Task: estimate the HSE12s result for MgV5O12 (C2) (uniaxial strain ε = -1% along [100]).
Answer: largest on-site spin moment 2.298 Bohr magnetons, strain-induced change in total energy 0.381 meV atom⁻¹ and tension-positive uniaxial stress -0.917 GPa

Q: What does hybrid DFT (HSE06) give for MgLi2SiSe4 (I-42m)?
A: The strong-absorption onset (α = 10 μm⁻¹) is 4.315 eV, the spectral reflectance at 589 nm is 14.41 %, the optical constant n at 589 nm is 2.224, the extinction coefficient κ (λ = 589 nm) is 0.000, the optical constant n at 193 nm is 2.425 and the extinction coefficient κ (λ = 193 nm) is 1.317.

Task: estimate the GLLB-SC result for CaGeTe2 (P4/mmm).
Answer: electron effective mass 0.12 m₀

Q: What does Stillinger-Weber (force field) give for HgZn5S5Se (P3m1)?
A: The atomic volume is 21.2 Å³/atom.